Simulation summary

- Np1 Si2 [C2/c], substitutional Ca on the Np site, 1 out of 8: optPBE-vdW average DOS within approximately ±0.4 eV of the Fermi level 1.570 states/eV per atom, spin polarization around the Fermi energy 8.28 %, total magnetic moment per cell 3.918 μ_B, maximum spin magnetic moment on a single atom 3.575 μ_B
- Co1 Ni1 Pt2 [R-3m]: PBEsol+DMFT calculated energy band gap 0.0 eV
- Mg3 Rh2 Y3 Zn1 [P31m], neutral vacancy on the Mg sublattice, 27-atom host supercell: HISS average DOS within approximately ±0.4 eV of the Fermi level 0.552 states/eV per atom
- Ge6 Mo2 W1 [Fmmm], (100) surface plane, 7.0 Å thick film: PBEsol+DMFT maximum PM-phase persistent d-shell moment 0.226 μ_B, largest instantaneous d-electron local moment 1.802 μ_B, quasiparticle mass enhancement 1.098
- Cr4 N1 [Fdd2]: PET-OMat-S (machine-learned potential) incompressibility 249 GPa
- Co3Pt2Ni3 [P-4m2], neutral Pt-on-Co antisite (next to 2 Co, 6 Ni and 4 Pt), 32-atom cell: r2SCAN+rVV10 average DOS within approximately ±0.4 eV of the Fermi level 0.839 states/eV per atom, spin polarization around the Fermi energy -65.22 %, total magnetic moment per cell 35.1 μ_B, maximum spin magnetic moment on a single atom 2.148 μ_B
- In4 La3 Mg2 [C2/m], (010) surface plane, 9.9 Å thick film: HSE06 hybrid DFT calculated energy band gap 0.0 eV
- ZrNbGa [I4/mmm]: DFT (PBEsol) (remark: without LO-TO splitting) highest optical phonon frequency at Γ 261 cm⁻¹
- ordered SnS0.5Se1.5 [Pmn21]: PBEsol+D3 hole effective mass (harmonic mean over directions) 0.463 m0
- YAu2Si2 [I4/mmm], Ge substituting for Si, 1 in 10: TM (remark: doubtful: it includes the strain energy of another functional's geometry) substitutional energy 0.3 eV
- SrPd2Al [R-3m], La substituting for Sr, 1 in 8: r2SCAN meta-GGA substitutional energy -0.4 eV
- fcc Fe [Fm-3m], Cd substituting for Fe, 1 in 27: BEEF-vdW substitutional energy 1.2 eV
- Tl1 Y3 [R-3m], substitutional Hg on the Tl site, (111)-oriented, in-plane biaxial strain of +0.75%, 1 of 9 sites doped: HSE06 hybrid DFT substitutional energy 0.0 eV
- Co2PtPd [P4/nmm]: DFT (PBEsol) magnetization M 1.1 Bohr magnetons per atom
- TaNb4Se2S2 [C2/m], neutral S interstitial, 27-atom cell, from the pure elements: rMS-RPBEl (remark: doubtful: it includes the strain energy of another functional's geometry) E_form 3.1 eV
- Ni1 Zn3 Zr2 [P63/mmc], (10-10) surface plane, 8.8 Å thick film: HISS magnetization M 0.4 Bohr magnetons per atom
- Mo1 Ru1 V1 W1 [F-43m], (110) surface plane, 4.3 Å thick film: r2SCAN+SOC average DOS within approximately ±0.2 eV of the Fermi level 0.894 states/eV per atom
- ordered Mg2Si0.25Sn0.75, film, in (111) orientation,, about 12 Å thick, with zinc in place of the outermost magnesium: HSE06 hybrid DFT conduction band minimum below the vacuum level 4.3 eV
- Ba1 P1 Ru1 [P4/nmm], (101) surface plane, 14.9 Å thick film: r2SCAN meta-GGA vacuum work function 3.1 eV
- Zr2Co2Al [P4/mbm], (100) surface, 13.7 Å film: HSE06 hybrid DFT average DOS within approximately ±0.2 eV of the Fermi level 0.481 states/eV per atom
- Al3 Zn1 [C2/m], (010) surface plane, 8.4 Å thick film: DFT-LDA average DOS within approximately ±0.2 eV of the Fermi level 0.419 states/eV per atom
- Co2 P2 Th1 [P4/nmm], substitutional As on the P site (4-fold site), 1 out of 12: DFT (PBEsol) substitutional energy 1.0 eV
- Cd1 Ge1 Na2 O4 [I-4], (100) surface plane, 7.7 Å thick film: r2SCAN meta-GGA ionization energy 6.4 eV
- As3 Se1 Te4 Y8 [R-3m], neutral Se self-interstitial, 32-atom host supercell: DFT (PBEsol) average DOS within approximately ±0.4 eV of the Fermi level 0.355 states/eV per atom
- α-Zn3V2O8, substitutional Ca on the vanadium site, 1 out of 4: DFT (PBEsol) (remark: doubtful) substitutional energy 5.9 eV
- Bi3 Co1 Mn2 S6 [C2/m]: PET-OMat-S (machine-learned potential) Voigt–Reuss–Hill shear modulus 20.83 GPa, E_VRH 57.42 GPa, highest phonon frequency at q = 0 for the cell used in the calculation 329.3 cm⁻¹, ΔE_mix vs. R-3m MnBiS2 and R-3m CoBiS2 6.676 meV per atom, Poisson's ratio (Hill) 0.378, longitudinal acoustic velocity (polycrystalline average) 4.014 km s⁻¹
- Ba1 Mn1 P1 [P4/nmm]: r2SCAN meta-GGA magnetization M 0.6 Bohr magnetons per atom
- L10 VIr [P4/mmm], Ge substituting for Ir, 1 in 16: MS-PBEl average DOS within approximately ±0.4 eV of the Fermi level 0.922 states/eV per atom
- Ag1 Sc1 Se4 Ti1 [Imma]: r2SCAN meta-GGA D_calc 5.142 g/cc, average nearest-neighbor distance 2.591 Å, a-axis length 7.643 Å, lattice parameter b 7.906 Å, unit-cell edge length c 11.04 Å, Se–neighbour distance averaged over the 4 closest atoms 2.630 Å
- N1 Zr4 [Cmce], (110) surface plane, 11.1 Å thick film: r2SCAN+rVV10 surface energy per unit area 2.6 J m⁻²
- At1 Ca2 Sb1 [R-3m], neutral vacancy on the At sublattice, 28 atoms per supercell, pure elements as reference: DFT (PBEsol) E_form 3.3 eV
- ordered Sc0.75Al0.25N [P2/m], neutral vacancy on the N sublattice (site 4 of 6), 32-atom host supercell: r2SCAN meta-GGA mean outward relaxation of the nearest neighbours around the defect 0.072 Å, largest host-atom relaxation distance 0.215 Å